Formula  Space group  Case  Functional  Remark  Result
MgCdCu3Al  P6_3mc  -  WC  -  density of electronic states g(E) within roughly 0.4 eV on either side of the Fermi level 0.196 states/eV per atom
Si8C2SnGe5  Fmm2  +2.25% shear strain between [100] and [010]  WC  -  density of electronic states g(E) within roughly 0.4 eV on either side of the Fermi level 0.138 states/eV per atom
In2Ga5N6Sb  R3m  -  DFT-PBEsol  -  density of electronic states g(E) within roughly 0.4 eV on either side of the Fermi level 0.097 states/eV per atom
AgMg5  I4/mcm  constrained to the AgIn5 lattice  DFT (r2SCAN)  -  density of electronic states g(E) within roughly 0.4 eV on either side of the Fermi level 0.391 states/eV per atom
W2Pb2S5Se3  P3m1  0.5 GPa  r²SCAN+rVV10  -  density of electronic states g(E) within roughly 0.4 eV on either side of the Fermi level 0.402 states/eV per atom
Co3Pt4Cu5  P3m1  -  r²SCAN+rVV10  -  density of electronic states g(E) within roughly 0.4 eV on either side of the Fermi level 0.650 states/eV per atom; spin polarisation near the Fermi level -30.57 %; maximum spin magnetic moment on a single atom 2.099 μB
Mn7Pd9  I4/mmm  -  hybrid DFT (HSE06)  -  density of electronic states g(E) within roughly 0.4 eV on either side of the Fermi level 0.190 states/eV per atom; spin polarisation near the Fermi level 12.99 %; maximum spin magnetic moment on a single atom 4.532 μB
Nb3Mo13  Amm2  -  hybrid DFT (HSE06)  doubtful  density of electronic states g(E) within roughly 0.4 eV on either side of the Fermi level 0.370 states/eV per atom